We ran PET-OMat-S (machine-learned potential) on Ti4MnAu3 intermetallic in P4/mmm and found that its formation energy from the elements is -0.40 eV atom⁻¹.
We ran LDA on Ag5In4 intermetallic in P-1 (remark: doubtful: it includes the strain energy of another functional's geometry) and found that its formation energy from the elements is 0.01 eV atom⁻¹.
When PdPtAuZn intermetallic in I4/mmm is calculated with LDA (remark: doubtful: it includes the strain energy of another functional's geometry), the formation energy from the elements is -0.31 eV atom⁻¹.
We ran optB88-vdW on Au4Ag3In2 intermetallic in C2/m (remark: doubtful: it includes the strain energy of another functional's geometry) and found that its formation energy from the elements is -0.10 eV atom⁻¹.
We ran PET-MAD-S 1.6 (machine-learned potential) on the scandium hafnium phosphide ScHfP2 in R-3m and found that its formation energy from the elements is -1.55 eV atom⁻¹.
When Ba3As2S8 in P-3m1 is calculated with MS1, the formation energy from the elements is -1.22 eV atom⁻¹.
When the copper arsenide Cu4As in I4/m is calculated with BEEF-vdW (remark: doubtful: it includes the strain energy of another functional's geometry), the formation energy from the elements is 0.08 eV atom⁻¹.
We ran PET-MAD-S 1.6+D3(BJ) (machine-learned potential) on ordered Mg0.4Cd0.6S0.6Se0.4 in R3m and found that its formation energy from the elements is -1.13 eV atom⁻¹.
When LaRu2SiAs in I4mm is calculated with PBEsol, the formation energy from the elements is -0.88 eV atom⁻¹.
When chalcopyrite BeGeAs2 is calculated with PET-MAD-S 1.6 (machine-learned potential), the formation energy from the elements is -0.24 eV atom⁻¹.
We ran PBEsol on HfZr2Co9 intermetallic in R-3m and found that its formation energy from the elements is -0.29 eV atom⁻¹.
When the yttrium palladium arsenide YPdAs in Pnma is calculated with r²SCAN, the formation energy from the elements is -1.33 eV atom⁻¹.
When Co2Ag in P-3m1 is calculated with SevenNet-0 (machine-learned potential), the formation energy from the elements is 0.20 eV atom⁻¹.
When MnAg2Au6Cu2 intermetallic in C2/m is calculated with LDA (remark: doubtful: it includes the strain energy of another functional's geometry), the formation energy from the elements is 0.04 eV atom⁻¹.
When Hf2Co3Al intermetallic in P63/mmc is calculated with HSE06 (remark: doubtful: it includes the strain energy of another functional's geometry), the formation energy from the elements is -0.13 eV atom⁻¹.
When ScRu4Sn6 intermetallic in I-42m is calculated with HSE06 (remark: doubtful: it includes the strain energy of another functional's geometry), the formation energy from the elements is -0.35 eV atom⁻¹.
We ran PBEsol on Y2CoZn intermetallic in P4/mmm and found that its formation energy from the elements is -0.24 eV atom⁻¹.
We ran PBEsol on zirconium dodecaboride (ZrB12) in Fm-3m and found that its formation energy from the elements is -0.23 eV atom⁻¹.
When the cobalt palladium selenide CoPd3Se6 in R-3 is calculated with PET-OMat-S (machine-learned potential), the formation energy from the elements is -0.28 eV atom⁻¹.
We ran HSE06 on Ca4YIn5 intermetallic in P4/mmm (remark: doubtful: it includes the strain energy of another functional's geometry) and found that its formation energy from the elements is -0.51 eV atom⁻¹.
When ordered Ru5Si0.5Ge0.5 in C2/m is calculated with PET-MAD-S 1.6 (machine-learned potential), the formation energy from the elements is 0.05 eV atom⁻¹.
We ran PET-OMat-S (machine-learned potential) on the copper silver tin antimonide Cu5AgSn2Sb2 in Pm and found that its formation energy from the elements is 0.06 eV atom⁻¹.
We ran r²SCAN on YSc3Al4 intermetallic in Im-3m and found that its formation energy from the elements is -0.45 eV atom⁻¹.
We ran SevenNet-l3i5 (machine-learned potential) on CuGe2P3 in Imm2 and found that its formation energy from the elements is -0.12 eV atom⁻¹.